Computed values

Crystal, Space group, System, measured, Method, Remark, Result
tetragonal Li₂Ag₆Al, "P4₂/mnm, #136", -, -, r2SCAN, -, density 7.84 g/cm³; energy above competing phases 5 meV/atom; cohesive energy 2.81 eV/atom; states at Fermi level 0.29 per eV per atom
hexagonal Cu₃Sn, "P6₃/mmc, #194", -, Cu3Sn (phase not stated): superconducting temperature 1.31 K, anisotropic Eliashberg theory in r2SCAN, -, superconducting temperature by anisotropic Eliashberg theory in r2SCAN 0.0 K
(015)-oriented orthorhombic MoMn₂B₄ surface, "Immm, #71", -, -, r2SCAN, -, work function 4.5 eV
tetragonal Ti₂NbGe₂, "P4/mbm, #127", compare: mixture, -, RPBE against the same mixture relaxed again, -, energy in RPBE above the mixture of its competing phases 19 meV per atom
orthorhombic Zr₇Ir₂Te₂, "Imm2, #44", -, -, r2SCAN, -, formation energy -0.8 eV per atom
monoclinic Ni₈Rh₁₅TiO₃₂, "Cm, #8", -, -, r2SCAN+U, the magnetic order is undecided, largest atomic moment 1.64 μB; magnetisation 0.21 T; lead of parallel spins over the best other order -12 meV per magnetic atom
(0001)-oriented rhombohedral HoH₂I surface, "R3̄m, #166", -, -, r2SCAN+rVV10, -, surface energy 0.1 J/m²
tetragonal LaCu₂Cd₉, "I4₁/amd, #141", -, -, r2SCAN, -, density 8.60 g/cm³; energy above competing phases 22 meV/atom; cohesive energy 1.95 eV/atom; states at Fermi level 0.27 per eV per atom
(112)-oriented tetragonal ThGa₂ surface, "I4₁/amd, #141", -, -, PBEsol, -, work function 4.0 eV
trigonal Fe₂Co₃Ga, "P3̄m1, #164", -, -, r2SCAN, -, shear modulus 112 GPa; Young's modulus 284 GPa
orthorhombic ScSbS₃, "Pnma, #62", -, -, DD-RSH-CAM with spin-orbit coupling, -, calculated excess of the least direct gap over the band gap by DD-RSH-CAM 0.07 eV
Fe7Co4Ga, P-1, -, -, r2SCAN, -, shear modulus 98 GPa; Young's modulus 249 GPa